DFT results

| compound | symmetry | case | method | calculated electronic band gap [eV] | measured |
|---|---|---|---|---|---|
| LaCaBa10 | I4/mmm | biaxial ε∥ = -1%, (100) plane | HSE | 0.00 | - |
| SnGaZn5 | P4/mmm | - | HSE | 0.00 | - |
| 4Hb-TaS2 | P63/mmc | +0.5% biaxial strain in the (0001) plane | HSE06+D3(BJ) | 0.00 | - |
| 2-MnP4 | P-1 | +2% biaxial strain in the (010) plane | DD-RSH-CAM | 1.65 | unstrained MnP4 (monoclinic 8-layer (8L), C2/c): band gap 0.28 eV (single crystal, thermal gap, twice the resistivity activation energy, resistivity vs temperature) |
| AlAuTi | F-43m | - | PBE0 | 2.05 | - |
| BaCu2O2 | I41/amd | - | DD-RSH-CAM | 3.51 | - |
| ZnNbSc2 | P4/mmm | (100)-plane biaxial strain: -3.6%, cell clamped out of plane | HSE | 0.00 | - |
| ZnBaGe | P63/mmc | (0001)-plane biaxial strain: +2.4%, cell clamped out of plane | rMGGAC | 0.00 | - |